Calculated properties

Calculations on an O atom (bonded to 1 In and 3 Zn; 2.70 Å from the defect) at interstitial H (charge -1; as H on metal; nearest metals Zn at 1.7 Å, Ga at 1.8 Å, Ga at 3.0 Å, Zn at 3.3 Å and Ga at 3.3 Å) in a-InGaZnO4 cooled at a rate of 3 × 10¹² K/s with LAK on r²SCAN geometries (remark: such values missed their lab check; a learned potential made the glass; usually not the lowest form at this charge; includes a lasting rearrangement of the glass) yield a nuclear quadrupole coupling constant C_Q of ¹⁷O of -0.99 MHz.